Computed values

B2GP-PLYP-D3(BJ)//ωB97X-D3(BJ) run on gas-phase dissociative ionization e⁻ + AlMe2(dmp) → AlMe(dmp) + CH3⁺ + 2 e⁻, dmp: 3-dimethylaminopropyl (remark: not checked against measurements) finished: thermochemical threshold at 0 K = 13.37 eV